Task: estimate the DFT-r2SCAN result for the praseodymium yttrium copper oxide PrYCu2O4 [P-3m1, no. 164].
Answer: electron density of states mass 1.8 m_e, effective density of conduction states at 300 K 6e+19 per cm³, distance to the next conduction band 0.57 eV, hole mass 3.7 m_e, hole density of states mass 11 m_e and effective density of valence states at 300 K 8.7e+20 per cm³

Q: What does r2SCAN+rVV10 give for the francium copper neptunium selenide FrCuNpSe3 [Cmcm, no. 63]?
A: The electron density of states mass is 5.5 m_e, the effective density of conduction states at 300 K is 3.2e+20 per cm³, the distance to the next conduction band of its spin is 0.01 eV, the hole mass is 1.5 m_e, the hole density of states mass is 3.6 m_e and the effective density of valence states at 300 K is 1.7e+20 per cm³.

Q: What does r2SCAN+rVV10 give for Bi3GeLi3Mg5 [R3m, no. 160]?
A: The electron density of states mass is 0.72 m_e, the effective density of conduction states at 300 K is 1.5e+19 per cm³, the distance to the next conduction band is 0.34 eV, the hole mass is 0.41 m_e, the hole density of states mass is 1.2 m_e and the effective density of valence states at 300 K is 3.5e+19 per cm³.

Q: What does DFT-r2SCAN give for the magnesium niobium nitride Mg2NbN3 [C2/c, no. 15]?
A: The electron density of states mass is 1.2 m_e, the effective density of conduction states at 300 K is 3.3e+19 per cm³, the distance to the next conduction band is 1.20 eV, the hole mass is 0.72 m_e, the hole density of states mass is 0.76 m_e and the effective density of valence states at 300 K is 1.6e+19 per cm³.

Q: What does r2SCAN+rVV10 give for C5H6N6S4 [P-1, no. 2]?
A: The electron density of states mass is 4.8 m_e, the effective density of conduction states at 300 K is 2.6e+20 per cm³, the distance to the next conduction band is 0.08 eV, the hole mass is 7.0 m_e, the hole density of states mass is 5.9 m_e and the effective density of valence states at 300 K is 3.6e+20 per cm³.

Task: estimate the r2SCAN+rVV10 result for Rb4GeSe4 [P42/nmc].
Answer: electron density of states mass 0.44 m_e, effective density of conduction states at 300 K 7.3e+18 per cm³, distance to the next conduction band 0.13 eV, hole mass 7.0 m_e, hole density of states mass 8.5 m_e and effective density of valence states at 300 K 6.2e+20 per cm³

Task: estimate the r2SCAN+rVV10 result for the cesium nickel palladium sulfide Cs2Ni2PdS4 [Fmmm, no. 69].
Answer: electron density of states mass 4.5 m_e, effective density of conduction states at 300 K 2.4e+20 per cm³, distance to the next conduction band 0.15 eV, hole mass 4.7 m_e, hole density of states mass 7.4 m_e and effective density of valence states at 300 K 5e+20 per cm³

Q: What does r2SCAN+rVV10 give for Li2NpTe3 [C2/m]?
A: The electron density of states mass is 8.0 m_e, the effective density of conduction states at 300 K is 5.7e+20 per cm³, the distance to the next conduction band of its spin is 0.01 eV, the hole mass is 1.4 m_e, the hole density of states mass is 2.5 m_e and the effective density of valence states at 300 K is 9.8e+19 per cm³.

Task: estimate the DFT-r2SCAN result for silicon oxide phosphate [R-3, no. 148].
Answer: electron density of states mass 0.55 m_e, effective density of conduction states at 300 K 1e+19 per cm³, distance to the next conduction band 1.44 eV, hole mass 6.7 m_e, hole density of states mass 9.0 m_e and effective density of valence states at 300 K 6.8e+20 per cm³

Task: estimate the r2SCAN+rVV10 result for Ba2InSbTe5 [Pnma, no. 62].
Answer: electron density of states mass 0.24 m_e, effective density of conduction states at 300 K 2.9e+18 per cm³, distance to the next conduction band 0.14 eV, hole mass 0.58 m_e, hole density of states mass 1.5 m_e and effective density of valence states at 300 K 4.6e+19 per cm³

Q: What does DFT-r2SCAN give for the cesium silver copper fluoride Cs2AgCuF6 [I4/mmm, no. 139]?
A: The electron density of states mass is 6.2 m_e, the effective density of conduction states at 300 K is 3.8e+20 per cm³, the distance to the next conduction band of its spin is 0.06 eV, the hole mass is 1.4 m_e, the hole density of states mass is 2.8 m_e and the effective density of valence states at 300 K is 1.2e+20 per cm³.

Q: What does r2SCAN+rVV10 give for K2NpO2Cl4 [C2/m]?
A: The electron density of states mass is 10 m_e, the effective density of conduction states at 300 K is 8e+20 per cm³, the distance to the next conduction band of its spin is 0.03 eV, the distance to the conduction bottom of the other spin is 0.48 eV, the hole density of states mass is 26 m_e and the effective density of valence states at 300 K is 3.3e+21 per cm³.